monoclinic MgCdZnSeS₂ (space group C2) by r2SCAN-L (remark: doubtful: it includes the strain energy of another functional's geometry) => mixing energy relative to MgCdZnS₃ and MgCdZnSe₃ in the Imm2 structure 1.582 meV per atom